DFT results

MgHf<sub>4</sub>TiCo<sub>5</sub>Sb<sub>5</sub>Te (P3m1) by r2SCAN → shear modulus 69 GPa, tensile modulus 174 GPa